Simulation summary

La5Ag4Zn [P4/mmm], (001) surface, ending in Ag over La, Ag, La, Ag, La and Ag / r2SCAN / work function φ 3.98 eV
La2Ni2In [Pbam, No. 55], Mn in dilute solid solution / r2SCAN (remark: it replaces In) / dissolution energy at saturation 0.54 eV / misfit volume ΔV -3.5 Å³ per solute atom / solute magnetic moment 4.3 Bohr magnetons
fluorite-type CaF2, N_i migration, q = -1, unpaired electrons: 2 / r2SCAN (remark: this method missed its lab check) / 3D migration barrier 0.60 eV
Ir6Sn5B2 [P-62m, No. 189], (10-10) facet, Sn-terminated, with Sn and 2 Ir beneath / r2SCAN / work function φ 4.65 eV
monoclinic Ga2S3, Sn_Ga, at (0, 0.07, 0) on Wyckoff site 4a, growth optimized to form this defect / r²SCAN with HSE06 band edges / formation energy at the VBM for charge state +1 -0.42 eV / formation energy at the VBM for charge state 0 1.33 eV / formation energy at the VBM for charge state -1 3.27 eV
MgSeO4 [Cmcm, No. 63], Mg_i / r²SCAN with HSE06 band edges (remark: further charges may be stable) / zero-phonon line for hole capture in charge state +1 3.19 eV / E_rel (h⁺ capture at q = +1) 2.35 eV / average phonon energy for hole capture in charge state +1 51 meV / HR factor S, lower limit (h⁺ capture, charge state +1) 46.4 / classical barrier ΔEb for non-radiative hole capture in the +1 charge state 0.08 eV
RhSF [P3m1], S vacancy / r²SCAN+rVV10 with HSE06 band edges (remark: further charges may be stable) / no. of unpaired electrons for defect charge 0 0.00 / no. of unpaired electrons for defect charge -1 1 / no. of unpaired electrons for defect charge -2 2
monoclinic PrAl3(BO3)4, (001) facet, O-terminated, with O and B beneath, from the bulk band edges / r2SCAN (remark: 4f levels left out) / IP 7.39 eV
witherite (BaCO3) [Pnma, No. 62], V_C^0, under carbon-rich conditions / r2SCAN / ΔM_tot 0.0 Bohr magnetons
PtS2 [R-3m, No. 166], N_S, in the growth limit that most favours this defect / r²SCAN+rVV10 with HSE06 band edges / formation energy at the VBM for charge state +1 3.70 eV / formation energy at the VBM for charge state 0 3.80 eV / formation energy at the VBM for charge state -1 5.36 eV
Sr3GeO5 [P4/ncc, No. 130], V_O, Wyckoff position 4c at (0.25, 0.25, 0.29), growth conditions giving the defect its lowest formation energy / r²SCAN with HSE06 band edges (remark: further charges may be stable) / formation energy with the Fermi level at midgap 0.36 eV
black P [Cmce, No. 64], (011) facet, P-terminated, with P beneath / r²SCAN+rVV10 / perpendicular relaxation of the outermost phosphorus atoms away from the slab's central plane -0.49 Å